With transition-state theory on r2SCAN+rVV10, we obtain for the reaction SiH4(g) → SiH3* + H* (dissociative adsorption) at neighbouring atoms of two dimers in one row (bare Ge and bare Ge) on clean Si(001)-(2×1) (2.36 nm² cell) (remark: this method missed its lab check on barriers; a state with two lone dangling bonds may have a lower, spin-polarized form) a log10 of the rate of crossing the barrier in s⁻¹ (from the gas at 1 Torr, per free site, 400 °C) of 1.3, a log10 of the rate of crossing the barrier in s⁻¹ (from the gas at 1 Torr, per free site, 600 °C) of 1.8, a log10 of the rate of crossing the barrier in s⁻¹ (from the gas at 1 Torr, per free site, 800 °C) of 2.1, a log10 of the rate of crossing the barrier in s⁻¹ (from the gas at 1 Torr, per free site, 1000 °C) of 2.4, a log10 of the rate constant of crossing the barrier in s⁻¹ (from the adsorbed state, 400 °C) of 8.3 and a log10 of the rate constant of crossing the barrier in s⁻¹ (from the adsorbed state, 600 °C) of 9.1.
With transition-state theory on HSE06-D3(BJ)//r2SCAN+rVV10 with a CCSD(T) cluster correction, we obtain for the etch step (*O)2SiF2 + FNO(g) → (*O)SiF3 + *ONO (FNO breaking the Si-O back bond; once the site has reacted with 1 HF) on α-cristobalite SiO$_2$(101) at a single-silanol coverage of 4.9 groups/nm² (1.63 nm² cell) (remark: r2SCAN+rVV10 missed its lab check on barriers; a lower path may exist) a log10 of the rate of crossing the barrier in s⁻¹ (from the gas at 1 Torr, per free site, 25 °C) of -4.2, a log10 of the rate of crossing the barrier in s⁻¹ (from the gas at 1 Torr, per free site, 250 °C) of -1.9, a log10 of the rate of crossing the barrier in s⁻¹ (from the gas at 1 Torr, per free site, 600 °C) of -0.5, a log10 of the rate constant of crossing the barrier in s⁻¹ (from the adsorbed state, 25 °C) of -0.4, a log10 of the rate constant of crossing the barrier in s⁻¹ (from the adsorbed state, 250 °C) of 4.7 and a log10 of the rate constant of crossing the barrier in s⁻¹ (from the adsorbed state, 600 °C) of 7.4.
Calculations on the etch step (*Si)2SiCl2 + HCl(g) → (*Si)SiCl3 + *SiH (HCl breaking the Si-Si back bond; once the site has reacted with 1 HCl) on Si(100)-(2×1) slab fully Cl-capped at the dimers, one Cl per dimer atom (1.18 nm² cell) with transition-state theory on r2SCAN+rVV10 (remark: this method missed its lab check on barriers; includes the strain of a crowded layer) yield a log10 of the rate of crossing the barrier in s⁻¹ (from the gas at 1 Torr, per free site, 25 °C) of -22.7, a log10 of the rate of crossing the barrier in s⁻¹ (from the gas at 1 Torr, per free site, 250 °C) of -11.9, a log10 of the rate of crossing the barrier in s⁻¹ (from the gas at 1 Torr, per free site, 600 °C) of -6.0, a log10 of the rate constant of crossing the barrier in s⁻¹ (from the adsorbed state, 25 °C) of -17.3 and a log10 of the rate constant of crossing the barrier in s⁻¹ (from the adsorbed state, 250 °C) of -5.4.